First-principles data

compound & space group & system & functional & remark & energy to form one repeat length of step edge [meV] & step formation energy β per unit length [meV/Å] \\
\hline
Cu & Fm-3m & step along [1-10] on the (110) surface, unreconstructed, one layer high, from the vicinal (5 5 -1) surface with terraces 8.9 Å wide & RPBE on rescaled PBEsol geometries & the same calculation in r2SCAN+rVV10 missed its lab check & 0 & 0.1 \\
nickel (Ni) & Fm-3m & close-packed step with a triangular microfacet (type B) between (111) terraces, unreconstructed, one layer high, from the vicinal (221) surface with terraces 7.1 Å wide & DFT-PBEsol & the same calculation in r2SCAN+rVV10 missed its lab check & 420 & 171.7 \\